| crystal | space group | system | method | remark | unoccupied surface-state depth (Ec − Ess) [eV] | scalar surface stress ½ Tr f (positive if tensile) [N/m] |
|---|---|---|---|---|---|---|
| BaGa2As2 | P21/c | (121) surface, ending in Ga over Ga and BaGaAs | r2SCAN+rVV10 | - | 0.30 | 0.3 |
| BiCuPtS3 | P212121 | (010) surface, ending in BiCuPtS3 over BiCuPtS3 | DFT (r2SCAN) | - | 0.32 | 0.8 |
| beta-MnB4O7 (010) surface | - | O-terminated, with 2 B, Mn, 4 O and 2 O beneath | r2SCAN+U | - | 1.44 | 1.6 |
| tetragonal LiErO2 (103) surface | - | Er-terminated, with O beneath | DFT (r2SCAN) | 4f levels left out | 1.72 | 0.5 |
| tetragonal Bi2OSe2 (100) surface | P4/nmm | Bi2OSe2-terminated, with Bi2OSe2 beneath | r2SCAN+rVV10 | - | 0.30 | 0.4 |
| CuTi2O2(PO4)2 | P21/c | (100) surface, ending in half a plane of Cu over O | DFT (r2SCAN) | - | 0.33 | 2.4 |
| rhombohedral YScO3 (0001) surface | R-3 | Sc-terminated, with 3 O beneath | DFT (r2SCAN) | - | 1.70 | -2.6 |
| Pd3(AsO4)2 | P-1 | (11-1) surface, ending in O over O and As | DFT (r2SCAN) | - | 0.87 | 0.2 |
| γ-Cu2V2O7 (010) surface | - | O-terminated, with O and Cu2O beneath | DFT (r2SCAN) | - | 0.19 | 1.0 |
| wurtzite-derived Mg2PN3 (010) surface | - | N-terminated, with Mg2P beneath | DFT (r2SCAN) | - | 1.32 | -1.0 |
| V2SiO4 | Pnma | (010) surface, ending in half a plane of V over O | r2SCAN+U | - | 1.33 | 1.9 |
| tetragonal BeZnSn2As4 (101) surface | I-42m | terminated by half a layer of Zn, with As beneath | DFT (r2SCAN) | - | 0.12 | 1.5 |
| monoclinic AgPdZr2F11 (100) surface | C2/m | F-terminated, with F and 2 F beneath | DFT (r2SCAN) | - | 0.92 | 0.5 |
| monoclinic MnSb2S4 | C2/m | (10-2) surface, ending in Sb over S, S, S and S | r2SCAN+rVV10 | - | 0.80 | 0.4 |
| BaNi3V2O8(OH)2 | R-3m | (01-12) surface, ending in H over half a plane of Ni and O | r2SCAN+U | - | 0.52 | 0.4 |
| monoclinic C13H11CdCl2NO5 (10-1) surface | P21 | H-terminated, with H (out of HCl), CN, H (out of C2H), C2H2 (out of C2H3), 3 C, H, H (out of C2H3), 2 C (out of C2H), Cl (out of HCl) and Cl beneath | r2SCAN+rVV10 | - | 1.03 | 0.0 |
| CuAu-ordered GaAlAs2 | P-4m2 | (112) surface, ending in GaAlAs2 over GaAlAs2 | DFT (r2SCAN) | - | 0.18 | 0.6 |
| monoclinic LiCeP4O12 (20-1) surface | C2/c | O-terminated, with O and P beneath | r2SCAN+U | - | 0.33 | 0.2 |
| monoclinic MoSbOF9 (10-2) surface | P21/c | F-terminated, with F beneath | r2SCAN+rVV10 | - | 0.13 | 0.0 |
| monoclinic ordered BeGeAs0.5P1.5 (001) surface | C2 | terminated by half a layer of As, with Be beneath | DFT (r2SCAN) | - | 0.27 | 3.0 |
| triclinic MoO(SO4) | P-1 | (01-1) slab, S-terminated, with O beneath | r2SCAN+U | - | 0.55 | 1.5 |
| Ba3Sn2P4 | P21/c | (100) surface, ending in Ba (out of BaSn) over half a plane of P, half a plane of P, Sn, 2 Ba, Sn (out of BaSn) and P | r2SCAN+rVV10 | The ionisation energy lies outside the usual range, so it may be wrong | 0.80 | 0.4 |
| cubic double perovskite Ba2MgWO6 (111) surface | - | terminated by half a layer of Mg, with BaO3 beneath | DFT (r2SCAN) | - | 0.16 | -0.9 |
| alpha-Bi2Mo3O12 (001) surface | - | O-terminated, with Bi (out of BiO), O (out of BiO), O, MoO2 and O beneath | DFT (r2SCAN) | - | 0.13 | 0.4 |